Calculated properties

PBEsol predicts that the (110) facet of cubic AlN (F4̄3m, #216) (10.8 Å thick) has a CBM depth below vacuum of 3.09 eV. In the lab, AlN (P63mc) shows an electron affinity of 1.9 eV.
revPBE predicts that Nb2WVO8 (Cmm2) (remark: not the ground state) has a density of states N(E) averaged over approximately E_F ± 0.4 eV of 0.352 states/eV per atom, a spin polarization ratio near the Fermi energy of 14.66 % and a highest spin moment of any atom of 1.671 μB.
LDA gives a neutral Te vacancy (V_Te) (site 2 of 2) in Ga₂TeSe (P3m1, #156) (32-atom cell, chemical potentials of the pure elements) (remark: doubtful: it includes the strain energy of another functional's geometry) an E_f of 2.50 eV.
RPBE+D3 gives an As-on-S substitution (As_S) (next to 1 Hg and 3 Zn) in CdHgZn₂S₄ (cadmium mercury zinc sulfide) (P3m1, #156) (25% As-doped, under +2.4% (0001) epitaxial strain) a calculated energy of the lowest unoccupied state relative to the highest occupied state of 0.000 eV.
LDA gives epsilon-TiO (remark: doubtful: it includes the strain energy of another functional's geometry) an enthalpy of formation of -2.97 eV per atom. Experimentally, TiO (phase not stated) has a formation enthalpy of -2.7163 eV/atom.
PBE predicts that Cd₂P₃I (C2/c, #15) (remark: doubtful: it includes the strain energy of another functional's geometry) has an enthalpy of formation of -0.26 eV per atom.
RPBE predicts that full-Heusler Ni₂MnSn has a density of states N(E) averaged over approximately E_F ± 0.4 eV of 0.642 states/eV per atom, a spin polarization ratio near the Fermi energy of -26.66 % and a highest spin moment of any atom of 3.504 μB.
r2SCAN predicts that MgCdAl₂In₂S₈ (Imm2, #44) has a ΔE_mix vs. F4̄3m MgCdIn₄S₈ and F4̄3m MgCdAl₄S₈ of 18.66 meV per atom.
PET-OMAD-S (machine-learned potential) gives the (100) facet of PbFCl-type BaHCl (6.6 Å thick) a surface formation energy of 0.49 J m-2.
PBE0@PBE gives BN (Cmc2₁, #36) (+1% biaxial strain in the (112̄0) plane) a calculated width of the largest electronic gap close to E_F of 7.193 eV and a calculated energy of the lowest unoccupied state relative to the highest occupied state of 7.193 eV. In the lab, unstrained BN (hexagonal, P63/mmc) shows a band gap of 5.9 eV.
PBEsol predicts that a neutral N interstitial (Nᵢ) in beta-tin Si (32-atom cell, chemical potentials of the pure elements) has an E_f of 0.17 eV.
HSE06 gives a Cl-on-Br substitution (Cl_Br) in SiS2-type BeBr₂ (1 in every 20 substituted) a calculated width of the largest electronic gap close to E_F of 6.617 eV and a calculated energy of the lowest unoccupied state relative to the highest occupied state of 6.617 eV.
PBEsol predicts that a Pd-on-Cu substitution (Pd_Cu) (next to 4 Cu and 8 Ni) in Ni-Mn-Cu compound Ni₄MnCu₃ (I4/mmm, #139) (doped with 8.33% palladium) (remark: doubtful) has a density of states N(E) averaged over approximately E_F ± 0.4 eV of 0.940 states/eV per atom and a spin polarization ratio near the Fermi energy of -19.91 %.
PBE+D3(BJ) gives In₄Al₃GaS₄Se₄ (Pm, #6) an enthalpy of formation of -0.62 eV per atom.
rSCAN gives Ga₃AlPSb₃ (Cm, #8) (remark: doubtful: it includes the strain energy of another functional's geometry) an enthalpy of formation of -0.29 eV per atom.
PET-OMAD-S (machine-learned potential) predicts that the Ti-W compound TiW (Cmmm, #65) has an enthalpy of formation of -0.01 eV per atom.
r2SCAN predicts that a neutral C vacancy (V_C) (site 3 of 3) in Ta₈C₅ (tantalum carbide) (R3̄m, #166) (calculated in a cell of 26 atoms) has a mean outward NN displacement Δr around the defect of 0.001 Å and a maximum change in position of a host atom of 0.058 Å.
r2SCAN predicts that C substituting for N (site 1 of 2) in β-Si3N4 (P63/m) (6.25% C) has a total spin magnetic moment of the cell of 1 μB and a highest spin moment of any atom of 0.391 μB.
PBE gives a sheet of TaWSe4 a work function of 5.28 eV.
PBE gives the (111) facet of ferrite (Fe) (4.9 Å thick) a mean nearest-neighbor separation of 2.412 Å, a film thickness t from the outermost nuclear positions of 3.870 Å and a smallest interatomic separation of 2.385 Å.
r2SCAN gives H₂Cd₂O₂BrCl (P3m1, #156) (remark: doubtful: it includes the strain energy of another functional's geometry) an enthalpy of formation of -1.23 eV per atom.
LDA predicts that Hf2ZrS6 (C2/m) has a direction-averaged hole mass m_h (harmonic mean) of 0.550 m_0.
PBEsol gives the (101̄0) facet of hcp Pb (14.9 Å thick) a calculated band-gap energy of 0.00 eV. Experimentally, bulk Pb (Fm-3m) has a band gap of 0 eV (a metal, no gap).
PBE+D3(BJ) predicts that the (112̄0) facet of InBP₂ (P3m1, #156) (5.5 Å thick) has a work function of 4.94 eV.